C14H11KO4 (C2/c) by HSE06 => computed direct band gap 4.70 eV, computed SOC-corrected band gap 4.46 eV
Ba1 Ga2 Pd1 Zn1 (#119) by r2SCAN => L* value 79, color coordinate a* 4, b* coordinate in CIELAB colour space 5, C*ab 7
C20H12Cl4N2O2 (#2) by HSE06 => computed bandgap energy 4.2 eV
CrP2 (C2/m) by r2SCAN => compression modulus 179 GPa
C15H14N2O (#2) by r2SCAN+rVV10 => energy separation between the two highest valence bands 0.02 eV
Sc6Ge2SbS3 (C2/m) by r2SCAN => stiffness coefficient c11 177 GPa, stiffness coefficient c12 40.0 GPa, stiffness coefficient c13 33.3 GPa, stiffness coefficient c22 147 GPa, stiffness coefficient c23 62.5 GPa, stiffness coefficient c33 155 GPa
MgCo3(P2O7)2 (P21/c) by r2SCAN+U => shortest P–O bond length 1.50 Å, shortest Co–O bond length 2.02 Å, shortest Mg–O bond length 2.17 Å
Mg2 Mn1 O6 Ta1 (#1) by r2SCAN+U => Mn 3d electron count per atom (filled states) 4.9, VBM-referenced center of mass of the occupied Mn 3d partial DOS -3.75 eV, Ta 5d electron count per atom (filled states) 2.4, VBM-referenced center of mass of the occupied Ta 5d partial DOS -4.82 eV, O 2p electron count per atom (filled states) 5.2, VBM-referenced center of mass of the occupied O 2p partial DOS -3.34 eV
Pd2TiTe3 (P21/m) by r2SCAN+rVV10 => real dielectric function ε1(633 nm) 7.9, ε″(633 nm) 14
Cr2 Hg1 O7 (#145) by r2SCAN+rVV10 => E above hull 13 meV per atom, atomization energy per atom 4.30 eV per atom, calculated density 5.05 g/cc, energy of formation including the spin-orbit interaction -1.478 eV per atom
ScPd2 (Pnma) by r2SCAN => stiffness coefficient c44 61.5 GPa, stiffness coefficient c55 32.7 GPa, stiffness coefficient c66 61.5 GPa
SrCuAl (C2/m) by r2SCAN (remark: metallic, and in good metals electrons carry most of the heat) => bulk-to-shear modulus ratio 1.60, P-wave velocity VP 4.04 km s⁻¹, transverse speed of sound 2.36 km s⁻¹, vm 2.62 km s⁻¹, Debye temperature TD 269 K, minimum phonon thermal conductivity 0.58 W/m·K